Computed values

GGA-PBEsol gives Co3PtN in #221 (-2% (001) biaxial strain) a magnetic moment of 0.97 μB per atom.
WC predicts that Ti2CoPb in #216 (lattice fixed to that of Ti2CoAl) has a magnetic moment of 0.69 μB per atom.
GGA-PBEsol predicts that AgMn2GaTe4 in I-42m (remark: not the ground state) has a magnetic moment of 1.22 μB per atom.
MS-PBEl gives HfCrSi2C4 in P3m1 (on the lattice of HfMoSi2C4) a magnetic moment of 0.25 μB per atom.